(10-11)-oriented NiF$_3$ surface [R-3, No. 148], half a plane of Ni termination above F; r²SCAN+U (remark: The electron affinity lies outside the usual range, so it may be wrong); vertical relaxation of surface nickel (negative towards the centre of the slab) -1.61 angstrom
(10-11)-oriented YZrAs$_2$ surface [R-3m, No. 166], half a plane of Y termination above As; r2SCAN meta-GGA; vertical relaxation of surface yttrium (negative towards the centre of the slab) -0.21 angstrom
(010)-oriented ZrNb$_5$C$_5$ surface [C2/m, No. 12], ZrNb$_5$C$_5$ termination above ZrNb$_5$C$_5$; r2SCAN meta-GGA; vertical relaxation of surface zirconium (negative towards the centre of the slab) -0.02 angstrom; vertical relaxation of surface niobium (negative towards the centre of the slab) -0.17 angstrom
thortveitite-type In2Ge2O7 [C2/m], (111) surface, ending in O over InO; r2SCAN meta-GGA; vertical relaxation of surface oxygen (negative towards the centre of the slab) -0.16 angstrom
(10-10)-oriented Cr$_2$Te$_3$ surface [P-31c, No. 163], half a plane of Cr$_2$Te$_4$ termination above Cr$_3$Te$_4$; r2SCAN meta-GGA; vertical relaxation of surface chromium (negative towards the centre of the slab) -0.41 angstrom
(001)-oriented SrFe(PO$_4$)F$_2$ surface [P2$_1$/c, No. 14], O termination above O (out of SrPO), F, SrP (out of SrPO) and O$_2$F; r²SCAN+U; vertical relaxation of surface oxygen (negative towards the centre of the slab) -0.53 angstrom
(112)-oriented HfZr$_3$O$_8$ surface [P-1, No. 2], 2 O termination above 2 O and 2 O; r2SCAN meta-GGA; vertical relaxation of surface oxygen (negative towards the centre of the slab) -0.01 angstrom
(100)-oriented ZnC$_4$N$_2$S$_4$O$_8$F$_{12}$ surface [P2$_1$/c, No. 14], F termination above F; r²SCAN+rVV10; vertical relaxation of surface fluorine (negative towards the centre of the slab) 0.03 angstrom